| crystal | symmetry | case | functional | remark | WF [eV] |
|---|---|---|---|---|---|
| monoclinic Sr-Ag-Al compound Sr2AgAl | No. 11 | (010) surface plane, t_film = 7.0 Å | LDA | - | 2.31 |
| scandium telluride (ScTe3) | - | neutral vacant Te site (6-fold site) in a sheet, supercell size: 32 atoms | mBEEF | doubtful | 5.07 |
| ZrAu2Ga | Fm-3m | (110) surface, 4.6 Å film | PBEsol+SOC | - | 4.45 |
| tetragonal CNO2Sc4 | No. 139 | (100) surface plane, t_film = 11.2 Å | HISS | doubtful | 1.84 |
| tetragonal lanthanum titanium germanide (LaTiGe) | No. 129 | (100) surface plane, t_film = 4.1 Å | r2SCAN | - | 2.77 |
| CrAl4 | - | (101) film, about 12 Å thick ({215} on the underlying tetragonal axes) | PBEsol | - | 4.26 |
| orthorhombic indium bismuth telluride (In2BiTe) | No. 63 | (110) surface plane, t_film = 9.1 Å | r2SCAN | doubtful | 4.43 |
| tetragonal Ru-Rh-Al compound Ru3RhAl4 | No. 123 | (110) surface plane, t_film = 8.4 Å | r2SCAN | - | 4.77 |
| tetragonal lanthanum hafnium arsenide (La4HfAs5) | No. 79 | (100) surface plane, t_film = 9.4 Å | HSE06 | - | 3.09 |
| tetragonal cesium cobalt phosphide (CsCo2P2) | No. 139 | (100) surface plane, t_film = 3.6 Å | HSE06 | doubtful | 3.95 |
| ZrNi2Si | P63/mmc | (10-10) surface, 6.8 Å film | PBEsol | - | 3.83 |
| orthorhombic uranium technetium carbide (UTcC2) | No. 62 | (001) surface plane, t_film = 16.4 Å | HSE06 | - | 4.82 |
| orthorhombic Mg-Au-Al compound Mg8AuAl2 | No. 71 | (001) surface plane, t_film = 14.3 Å | PBEsol | - | 3.97 |
| tetragonal tantalum ruthenium rhodium germanide (TaRuRhGe) | No. 119 | (100) surface plane, t_film = 6.0 Å | PBEsol | - | 4.62 |
| hexagonal La-Pt-In compound La3Pt2In3 | No. 189 | (10-10) surface plane, t_film = 13.5 Å | PBEsol | - | 2.90 |
| tetragonal W-Pd compound WPd3 | No. 139 | (100) surface plane, t_film = 7.7 Å | PBEsol | - | 5.11 |
| orthorhombic Mg-Ni-Sn compound MgNiSn2 | No. 65 | (100) surface plane, t_film = 4.6 Å | PBEsol | - | 4.20 |
| tetragonal Ca-La-Pt compound CaLa2Pt2 | No. 127 | (100) surface plane, t_film = 4.0 Å | r²SCAN+SOC | - | 2.17 |
| tetragonal La-Pd-Sn compound LaPd4Sn2 | No. 140 | (101) surface plane, t_film = 11.7 Å | PBEsol | - | 4.14 |
| Hf-Pt-Cu compound HfPt2Cu | - | (100) slab, ~8 Å slab cut parallel to the {110} planes of the tetragonal parent structure | HSE06 | - | 4.51 |
| tetragonal Ag-Zn-In compound Ag2ZnIn | No. 139 | (100) surface plane, t_film = 6.2 Å | r2SCAN | - | 4.24 |
| orthorhombic AsGa3NSb | No. 44 | (100) surface plane, t_film = 7.5 Å | PBEsol | - | 4.51 |
| monoclinic Ca-Ir-Pt compound Ca4IrPt | No. 15 | (001) surface plane, t_film = 7.8 Å | PBEsol | - | 3.03 |
| monoclinic zirconium cobalt germanide (Zr2CoGe2) | No. 12 | (010) surface plane, t_film = 5.9 Å | HSE06 | - | 4.15 |